Computed values

With DFT-HSE06, we obtain for the point defect Ge_Bi in α-Bi (1 out of 32) (remark: doubtful) a substitution energy of 0.75 eV.
With DFT-HSE06, we obtain for Pd substituting for Rh in HfZrMoRh (P4mm) (1 in 8) a substitution energy of 0.33 eV.
Calculations on Re substituting for Ga in wurtzite GaN (P63mc) (1 in 18) with DFT-HSE06 (remark: doubtful: it includes the strain energy of another functional's geometry) yield a substitution energy of 5.24 eV.
With r²SCAN+SOC, we obtain for the point defect Na_Ca in Rh2CaGe2 (I4/mmm) (1 out of 5) (remark: doubtful: it includes the strain energy of another functional's geometry) a substitution energy of 1.55 eV.